Calculated properties

| Formula | System | Theory | Remark | Seebeck coefficient at 900 K (doping 1e+18 per cm³) [μV/K] | Seebeck coefficient at 900 K (doping 1e+19 per cm³) [μV/K] | Seebeck coefficient at 900 K (doping 1e+20 per cm³) [μV/K] | Seebeck coefficient at 900 K (doping 1e+21 per cm³) [μV/K] |
|---|---|---|---|---|---|---|---|
| β-ZrSi | conduction electrons | HSE06 + spin-orbit coupling | - | -30 | -30 | -30 | -30 |
| cubic ZnZrF6 | conduction electrons | HSE06 + spin-orbit coupling | The electrons are so heavy that they may hop rather than move in bands, which the calculation assumes | -933 | -735 | -537 | -338 |